Calculated properties

formula, symmetry, method, result
Zr6C3O2, No. 12, DFT (r2SCAN), transition temperature Tc calculated with μ* set to 0.10 0.66 K; transition temperature Tc calculated with μ* set to 0.16 0.00 K
copper carbodiimide, No. 63, r2SCAN+rVV10, distance to the convex hull 288 meV atom⁻¹; cohesive energy 5.09 eV/atom; crystallographic density Dx 4.06 g cm⁻³